Computed values

revTPSS run on FeAl (P2_13) finished: formation energy = -0.18 eV/atom; vs measured: FeAl (B2, Pm-3m): formation enthalpy = -50 kJ/mol
r2SCAN+rVV10 run on Nb5GaSn2 (I4/mcm) finished: density = 8.78 g/cm³, energy above competing phases = -22 meV/atom, cohesive energy = 5.77 eV/atom, states at Fermi level = 0.56 per eV per atom
r2SCAN+U run on NiNb2O6 (P21/c), (110) surface finished: surface energy = 0.89 J/m2
r2SCAN meta-GGA run on Li2SiN4S (I-4) finished: formation energy = -0.67 eV/atom
rev-vdW-DF2 run on Y3C12As2 (P-3m1) finished: formation energy = -0.43 eV/atom
r2SCAN meta-GGA run on ZnSc12N13(001) (I4/m) finished: surface energy = 1.30 J/m2
r2SCAN+D4 with the gap of HSE06 run on Li2Te (P6_3/mmc) finished: shortest wavelength at which a waveguide's dispersion is anomalous = 792 nm
r2SCAN meta-GGA run on NaTaO3 (R3c) finished: density = 7.07 g/cm³, energy above competing phases = -53 meV/atom, cohesive energy = 6.41 eV/atom; vs measured: NaTaO3 (Pnma): density = 7.127 g/cm³ (single crystal)